DFT results

Q: What does DFT-r2SCAN give for Al4NP3 in Amm2 (+0.75% biaxial strain in the (001) plane)?
A: The V/N is 18 Å^3/atom.

Q: What does HSE12s give for Pd2CuSn2 in C2/m?
A: The V/N is 18 Å^3/atom.

Q: What does DFT-r2SCAN give for V3CrB2 in Fmm2?
A: The V/N is 10 Å^3/atom.

Task: estimate the DFT-HSE06 result for Sr2Ca2Mg2As3P in Cm.
Answer: V/N 26 Å^3/atom

Q: What does vdW-DF-cx give for LiNO3 in R32?
A: The V/N is 10 Å^3/atom.

Task: estimate the DFT-PBEsol result for Mg3Hg2Te5 in R3m.
Answer: V/N 34 Å^3/atom

Task: estimate the DFT-PBEsol result for CoCuIn3 in P3m1 (+3% biaxial strain in the (11-20) plane).
Answer: V/N 18 Å^3/atom

Q: What does DFT-PBEsol give for Zr3CoZn2 in P4/mmm (remark: not the ground state; doubtful)?
A: The V/N is 17 Å^3/atom.

Q: What does DFT-r2SCAN give for Ba2InO3Br in P4/nmm (-2% biaxial strain in the (001) plane)?
A: The V/N is 20 Å^3/atom.

Q: What does PET-OMat-S (machine-learned potential) give for Sb2GaP3 in R3?
A: The V/N is 26 Å^3/atom.

Q: What does DFT-PBEsol give for Cu2HgSnSeS2Te in Cm?
A: The V/N is 24 Å^3/atom.

Q: What does HSEsol give for Hf2GaC in P63/mmc?
A: The V/N is 16 Å^3/atom.